DFT results

DFT (r2SCAN) run on BaGa2O4 in Cmc21 (remark: signs depend on the cell's orientation) finished: piezoelectric modulus d15 = -1.7 pC/N, piezoelectric modulus d24 = 0.8 pC/N, piezoelectric modulus d31 = 0.2 pC/N, piezoelectric modulus d32 = -5.6 pC/N, piezoelectric modulus d33 = 8.7 pC/N
r2SCAN+rVV10 and r2SCAN run on CdIn2Se4 in I-42m (remark: signs depend on the cell's orientation) finished: piezoelectric modulus d14 = -11.0 pC/N, piezoelectric modulus d36 = -8.5 pC/N
DFT (r2SCAN) run on Sn2B2O5 in P1 (remark: signs depend on the cell's orientation) finished: piezoelectric modulus d31 = -0.2 pC/N, piezoelectric modulus d32 = -2.7 pC/N, piezoelectric modulus d33 = 0.8 pC/N, piezoelectric modulus d34 = 6.1 pC/N, piezoelectric modulus d35 = -2.6 pC/N, piezoelectric modulus d36 = -12.4 pC/N
DFT (r2SCAN) run on CsZn2(BO3)Cl2 in R32 (remark: signs depend on the cell's orientation) finished: piezoelectric modulus d11 = 2.6 pC/N, piezoelectric modulus d14 = -4.3 pC/N